HfTi3(10-10) surface in P6_3/mmc, #194 | PBEsol | E_surf 2.11 J/m²
Ba2GeN in Pnma, #62 | r2SCAN | modulus of rigidity (G) 21 GPa | Young's modulus E 52 GPa
AlHf4N3 in P6_3/mmc, #194 | PBEsol | modulus of rigidity (G) 132 GPa | Young's modulus E 327 GPa
SrSnTeO6 in P312, #149 | HSE06 | calculated direct band gap 4.72 eV | bandgap calculated with spin–orbit coupling (SOC) 4.59 eV
Mg32WPt16Sn15 in Fmm2, #42 | r2SCAN | maximum magnetic moment on an individual atom 1.27 μB | magnetization 0.03 T
HfMoO4(0 0 1) surface in P2_1/c, #14 | r²SCAN+rVV10 | E_surf 1.76 J/m²
HfVIr in Imma, #74 | r2SCAN | mass per unit volume 14.52 g/cc | E_hull (compound itself excluded from the hull) -6 meV atom⁻¹ | cohesive energy 6.84 eV per atom | D(EF) 0.58 per eV per atom
Ta8W(1 1 0) surface in I4/mmm, #139 | PBEsol | E_surf 2.65 J/m²
Sr3Zr2O7 in Ccce, #68 | HSE06 with spin-orbit coupling where it matters, over all directions | CBM effective mass 0.93 mₑ
Hf3Mo2N3 in I4/mmm, #139 | r2SCAN | volume 12.8 Å³ per atom
Sr2NiGe3(11-21) surface in P6/mmm, #191, NSP calculation | r2SCAN | E_surf 0.91 J/m²
ZnAlAsSe in R3m, #160 | HSE06+D3 | calculated direct band gap 2.56 eV | bandgap calculated with spin–orbit coupling (SOC) 2.45 eV | mass per unit volume 4.62 g/cc | E_hull (compound itself excluded from the hull) 4 meV atom⁻¹